Calculated properties

When an O atom (in C6H14O3V; bonded to V; accepting an H bond from O) of the adsorbed product of the step O-H* + VO(OiPr)3 → O-VO(OiPr)2* + iPrOH on α-cristobalite SiO2(101) slab with single (Q3) silanols at a coverage of 4.9 nm⁻² (adsorption density 0.61 nm⁻²) is calculated with HSE06 ΔSCF on r2SCAN+rVV10 geometries (remark: its lab check passed, but had no case like this; the product may have lower forms), the O 1s BE (vs. E_vac of the adsorbate-free surface, one-point calibration to experiment) is 537.02 eV and the O 1s relative binding energy (substrate line set to zero) is -0.93 eV. When a surface O atom (bonded to H and Ga, and to Hf of the adsorbate; 0.9 Å below the adsorbate-free surface's top heavy atom) beside intact adsorbed Hf(NMe2)4 on a-InGaZnO4 with OH coverage of 6.9 nm⁻² (adsorption density 0.86 nm⁻²) is calculated with PBEsol ΔSCF on r2SCAN+rVV10 geometries (remark: its lab check passed, but had no case like this; one small patch, and a learned potential made the glass; the surface is metastable, as it has a lower form), the O 1s BE (vs. E_vac of the adsorbate-free surface, one-point calibration to experiment) is 536.24 eV and the O 1s relative binding energy (substrate line set to zero) is 1.59 eV. We ran PBEsol ΔSCF on r2SCAN+rVV10 geometries on a surface O atom (bonded to 2 Hf; accepting an H bond from O; 0.4 Å below the surface's top heavy atom; one of 4 alike) of aminated (001)-oriented monoclinic HfO2 with surface densities of 3.8 nm⁻² for bridging NH2 and 3.8 nm⁻² for bridging OH (remark: its lab check passed, but had no case like this; the surface is metastable, as it has a lower form) and found that its oxygen 1s ionisation energy referred to the vacuum level and calibrated against one measured line is 534.24 eV and its O 1s relative binding energy (substrate line set to zero) is -0.57 eV. When an O atom (bonded to O and Al of the surface) of adsorbed atomic O on clean amorphous Al2O3 surface (adsorption density 0.90 nm⁻²) is calculated with r2SCAN ΔSCF on r2SCAN+rVV10 geometries (remark: one small patch, and a learned potential made the glass; less sure, as electrons probably drifted into a level that the hole pulls down), the O 1s BE (vs. E_vac of the adsorbate-free surface, one-point calibration to experiment) is 537.31 eV, the O 1s relative binding energy (substrate line set to zero) is 0.44 eV and the final-state component of the O 1s CLS (referenced to the substrate line) is 0.06 eV. We ran HSE06 ΔSCF on r2SCAN+rVV10 geometries on a surface O atom (bonded to 3 Zr, and to Zr of the adsorbate; 0.9 Å below the adsorbate-free surface's top heavy atom) beside the adsorbed product of the step O-Zr(C5H5)(NMe2)2* + H2O → O-Zr(C5H5)(NMe2)(OH)* + HNMe2 (earlier: ZrCp(NMe2)3 binds at O-H and loses NMe2 as HNMe2) on OH-terminated m-ZrO2(-111) (4.5 bridging OH nm⁻²) (adsorption density 0.75 nm⁻²) (remark: its lab check passed, but had no case like this; the product may have lower forms) and found that its O 1s BE (vs. E_vac of the adsorbate-free surface, one-point calibration to experiment) is 534.61 eV and its O 1s relative binding energy (substrate line set to zero) is -0.02 eV. We ran PBEsol ΔSCF on r2SCAN+rVV10 geometries on an O atom (bonded to 3 Ru of the surface) of reacted O3 (split into O (on Ru) and O2 (on Ru)) on Ru(0001), with a quarter layer of O in hcp hollows (2×2) (coverage 0.99 per nm²) (remark: other products may be lower) and found that its Fermi-referenced O 1s XPS binding energy calibrated to a single measured peak is 530.36 eV.